Computed values

- CoRuV₆ in Pm-3, cubic: LDA density of states within about 0.2 eV of the Fermi level 0.898 states/eV per atom
- Pd₂Ti₅ in I4/mmm, tetragonal: GGA-PBEsol density of states within about 0.2 eV of the Fermi level 1.153 states/eV per atom
- Sr2Rh2Co in Immm: LDA density of states within about 0.2 eV of the Fermi level 1.079 states/eV per atom, spin polarisation near the Fermi level -48.70 %, largest spin moment on one atom 1.419 μB
- Nb₅Ta₄ in P-3m1, trigonal: SG4 density of states within about 0.2 eV of the Fermi level 1.366 states/eV per atom
- SnVS2Se2 in P-3m1: rMS-RPBEl density of states within about 0.2 eV of the Fermi level 0.298 states/eV per atom, spin polarisation near the Fermi level 82.53 %, largest spin moment on one atom 1.443 μB
- VTi₃C₄ in Cmmm, orthorhombic: OFR2 density of states within about 0.2 eV of the Fermi level 0.321 states/eV per atom
- CuTa₂CS₂ in P3m1, trigonal: LDA density of states within about 0.2 eV of the Fermi level 0.245 states/eV per atom
- barium hexafluoroiridate(IV) in R-3m, rhombohedral, -1.5% uniaxial deformation along [11-20]: GGA-PBEsol density of states within about 0.2 eV of the Fermi level 0.931 states/eV per atom, spin polarisation near the Fermi level -97.89 %, largest spin moment on one atom 0.687 μB, energy relative to the unstrained cell 0.933 meV/atom, uniaxial stress, positive in tension -0.838 GPa